Calculated properties

When an O vacancy in amorphous InGaZnO4 (168-atom sample no. 6) is calculated with HSE (remark: a learned potential made the glass; not checked against measurements; the RPA puts such levels lower in energy), the E_CBM − ε(+2/0), each charge state in its own ground-state site is -0.25 eV.

We ran HSE06 (relaxed in HSE06) on interstitial hydrogen in amorphous indium gallium oxide (In:Ga = 2:1) (site-averaged) (remark: a learned potential made the glass; not checked against measurements; the RPA puts such levels lower in energy) and found that its depth of the (+1/-1) level below the conduction band edge with only the hydride included in charge state -1 is -1.11 eV.

We ran HISS on N occupying the oxygen site in amorphous 1:1:2 In-Ga-Zn oxide (O site, original bond lengths Zn–O 1.98 Å, In–O 2.11 Å, Zn–O 2.13 Å, In–O 2.21 Å) (remark: a learned potential made the glass; not checked against measurements, and a related check on crystals missed; a single hole may be bound too weakly; one site in one model) and found that its (+/0) donor level below the conduction band is 1.39 eV, its (0/-) acceptor level below the conduction band is 1.24 eV, its (+/0) donor level above the valence band is 1.94 eV and its (0/-) acceptor level above the valence band is 2.08 eV.

When N occupying the oxygen site in amorphous 4:1:1 In-Ga-Zn oxide (site-averaged) is calculated with DD-PBE0 (remark: a learned potential made the glass; not checked against measurements, and a related check on crystals missed), the (+/-) transition level below the conduction band is 0.81 eV and the (+/-) transition level above the valence band is 2.16 eV.

When N occupying the oxygen site in amorphous 5:1:3 In-Ga-Zn oxide (oxygen site, original nearest neighbors: Ga 1.88 Å, In 2.16 Å, In 2.18 Å, In 2.23 Å) is calculated with DD-PBE0 (remark: a learned potential made the glass; not checked against measurements, and a related check on crystals missed; one site in one model), the (+/-) transition level below the conduction band is 0.76 eV and the (+/-) transition level above the valence band is 2.02 eV.

We ran HSE on interstitial O in amorphous In-Ga-Zn oxide (In:Ga:Zn = 2:1:3) (at a site where it rests at charge 0 as a peroxide ion, with O bonded to In at 2.16 Å, In at 2.25 Å, In at 2.29 Å, and O bonded to Zn at 2.07 Å, Zn at 2.10 Å) (remark: a learned potential made the glass; not checked against measurements, and a related check on crystals missed; a single hole may be bound too weakly; one site in one model; a lower form of another sort isn't counted) and found that its (0/-) acceptor level below the conduction band is 0.30 eV and its (0/-) acceptor level above the valence band is 1.93 eV.

We ran HSE06 (relaxed in HSE06) on interstitial O in amorphous In-Ga-Zn oxide (In:Ga:Zn = 2:3:1) (mean over sites) (remark: a learned potential made the glass; not checked against measurements, and a related check on crystals missed; the RPA puts such levels lower in energy) and found that its (0/2-) transition level below the conduction band is 1.14 eV.

We ran HISS on molecular O2 at an interstitial site in a-In2O3 (at a site beside a void where it rests at charge 0 as a triplet O2 molecule, with O bonded to In at 2.62 Å, In at 2.64 Å, and O bonded to no metal) (remark: a learned potential made the glass; not checked against measurements, and a related check on crystals missed; one site in one model) and found that its (0/2-) transition level below the conduction band is 0.52 eV, its (0/-) acceptor level below the conduction band is 0.92 eV and its (-/2-) double acceptor level below the conduction band is 0.12 eV.

We ran HSE06 (relaxed in HSE06) on interstitial oxygen in amorphous indium zinc oxide (In:Zn = 1:1) (site with a peroxide local minimum at q = 0, O–cation distances 2.16 Å (In) and 2.16 Å (In) at one end, 2.01 Å (Zn) and 2.23 Å (In) at the other) (remark: a learned potential made the glass; not checked against measurements, and a related check on crystals missed; one site in one model) and found that its (0/-) acceptor level below the conduction band is -0.03 eV, its (-/2-) double acceptor level below the conduction band is 1.08 eV, its (0/2-) transition level above the valence band is 1.65 eV, its (0/-) acceptor level above the valence band is 2.20 eV and its (-/2-) double acceptor level above the valence band is 1.09 eV.

When N_O in a-Ga2O3 (on a threefold-coordinated O site with Ga neighbors at 1.83, 1.91 and 1.92 Å in the pristine host) is calculated with r²SCAN (remark: a learned potential made the glass; not checked against measurements, and a related check on crystals missed; a single hole may be bound too weakly; one site in one model), the (+/0) donor level below the conduction band is 1.97 eV, the (0/-) acceptor level below the conduction band is 1.02 eV, the (+/0) donor level above the valence band is 0.31 eV and the (0/-) acceptor level above the valence band is 1.26 eV.

We ran r²SCAN on interstitial H in amorphous Ga-Zn oxide (Ga:Zn = 5:1) (174-atom sample no. 7) (remark: a learned potential made the glass; not checked against measurements; the RPA puts such levels lower in energy) and found that its (+1/-1) transition level below the conduction band minimum (most stable site for each charge state, hydride only for charge -1) is -0.55 eV and its E_CBM − ε(+1/-1), each charge state in its own ground-state site is -0.29 eV.

We ran HSE06 (relaxed in HSE06) on O interstitial in amorphous In-Ga-Zn-O (In:Ga:Zn = 1:2:1) (at a site where it rests at charge 0 as a peroxide ion, with O bonded to Zn at 2.00 Å, Zn at 2.03 Å, Zn at 2.14 Å, and O bonded to Ga at 2.03 Å) (remark: a learned potential made the glass; not checked against measurements, and a related check on crystals missed; one site in one model) and found that its (0/-) acceptor level below the conduction band is 0.38 eV, its (-/2-) double acceptor level below the conduction band is 1.76 eV, its (0/2-) transition level above the valence band is 1.77 eV, its (0/-) acceptor level above the valence band is 2.46 eV and its (-/2-) double acceptor level above the valence band is 1.08 eV.

We ran HSE on interstitial hydrogen in amorphous gallium zinc oxide (Ga:Zn = 2:1) (model 8 (168 atoms/cell)) (remark: a learned potential made the glass; not checked against measurements; the RPA puts such levels lower in energy) and found that its (+1/-1) transition level below the conduction band minimum (most stable site for each charge state, hydride only for charge -1) is -0.09 eV and its E_CBM − ε(+1/-1), each charge state in its own ground-state site is -0.03 eV.

We ran HSE on N_O in amorphous Ga-Zn oxide (Ga:Zn = 1:1) (site: O, original bonds: O–Ga 1.84 Å, O–Ga 1.86 Å, O–Zn 1.94 Å) (remark: a learned potential made the glass; not checked against measurements, and a related check on crystals missed; a single hole may be bound too weakly; one site in one model) and found that its (+/0) donor level below the conduction band is 1.42 eV, its (0/-) acceptor level below the conduction band is 0.79 eV, its (+/0) donor level above the valence band is 1.13 eV and its (0/-) acceptor level above the valence band is 1.76 eV.

We ran DD-PBE0 on N occupying the oxygen site in amorphous 3:1:2 In-Ga-Zn oxide (4-fold O site, pre-defect In–O distances 2.10/2.18/2.21/2.27 Å) (remark: a learned potential made the glass; not checked against measurements, and a related check on crystals missed; a single hole may be bound too weakly; one site in one model) and found that its (0/-) acceptor level below the conduction band is 1.16 eV and its (0/-) acceptor level above the valence band is 1.86 eV.

When interstitial oxygen in amorphous gallium zinc oxide (Ga:Zn = 1:2) (peroxide site, bond lengths at q = 0: O(1)–Ga 1.95 Å, O(1)–Zn 2.07 and 2.25 Å, O(2)–Zn 2.07 and 2.09 Å) is calculated with DD-PBE0 (remark: a learned potential made the glass; not checked against measurements, and a related check on crystals missed; a single hole may be bound too weakly; one site in one model), the (0/-) acceptor level below the conduction band is 1.93 eV, the (-/2-) double acceptor level below the conduction band is 2.16 eV, the (0/-) acceptor level above the valence band is 2.05 eV and the (-/2-) double acceptor level above the valence band is 1.82 eV.